Simulation summary

chalcopyrite ZnGeP2 (space group I-42d), -0.5% biaxial strain in the (001) plane | DFT-PBEsol | energy relative to the unstrained structure: 0.417 meV per atom | average of the two in-plane principal stresses (tension taken as positive): -0.683 GPa
ordered Sn0.4Ge0.6 (space group C2/m) | DFT-PBEsol | mean atomic volume: 27.3 Å³ per atom
V3MgN (space group Pm-3m) | DFT-PBEsol (remark: without LO-TO splitting) | top zone-centre optical mode: 687 cm⁻¹
Rb5HBr3F (space group Cm), on the lattice of Cs5HBr3F | DFT-PBEsol | lowest optical phonon frequency at Γ (imaginary shown as negative): -65.26 cm⁻¹ | orientationally averaged electronic relative permittivity ε_r,∞: 2.419 | isotropically averaged refractive index n(λ → ∞): 1.555